Simulation summary

crystal, symmetry, system, method, remark, result, lab value
SnK5As3, P21/c, -, DFT-PBEsol, -, calculated max. energy gap near E_F 0.593 eV; calculated energy separation between the highest filled and lowest empty states 0.593 eV, -
PtZrSi2, Pmc21, "(0 1 0) surface plane, 6.9 Å thick layer", DFT-PBEsol, -, mean NN distance 2.506 Å; film thickness measured between the outermost atomic centers 5.886 Å; closest atom–atom distance 2.466 Å, -
Pt2GeSi, P21/m, "(0 1 0) surface plane, 7.4 Å thick layer", DFT-PBE, -, specific surface energy 1.23 J/m^2, -
SnPbSSe, R3m, "(11-20) surface plane, 8.5 Å thick layer", optB88-vdW, -, calculated band gap 1.02 eV, -
LiAg2, P2/m, -, BLYP, -, density of states within about 0.4 eV of the Fermi energy 0.260 states/eV per atom, -
cubic Sn3Y, -, "(1 1 1) surface plane, 5.4 Å thick layer", PET-OMAD-S (machine-learned potential), -, specific surface energy 0.58 J/m^2, -
ZrHfBa8O12, R-3, -, SevenNet-0 (machine-learned potential), -, "speed of sound (shear waves, polycrystal) 2.433 km s⁻¹; θ_D^el 302.4 K", -
alpha-GaN, -, "(10-10) surface plane, 11.0 Å thick layer", HSE06@PBE, -, VBM depth below vacuum 6.50 eV, GaN (P63mc): ionisation energy 7.5 eV (p-type; sum of electron affinity and band gap)
Al2PAs, R3m, "N incorporated on the P sublattice, 1 in every 7 substituted", HSE06@PBE, -, calculated max. energy gap near E_F 1.817 eV; calculated energy separation between the highest filled and lowest empty states 1.817 eV, -
Zn2SSe, R3m, "(11-20) surface plane, 3.9 Å thick layer", PBE+D3(BJ), -, calculated E_g^dir 2.665 eV, -
AlGa2PAs2, C2, -, HSE06@PBE, -, calculated band gap 2.06 eV, -
GaInSe2, P-3m1, "two-dimensional crystal, N = 3 layers", DFT (LDA), doubtful, VBM depth below vacuum 5.74 eV, -
Al2Ti3N5, C2/m, -, PET-OMat-S (machine-learned potential), -, cell volume per atom 9.2 Å³ per atom, -
TiHfBrCl7, P1, -, PBE+D3(BJ), -, average Br nearest-neighbor distance 2.619 Å, -
ZrMoS4, Cm, -, DFT (LDA), doubtful, density of states within about 0.4 eV of the Fermi energy 0.208 states/eV per atom, -
Ti2N2O, Cmc21, -, DFT-PBEsol, -, E_form -1.91 eV/atom, -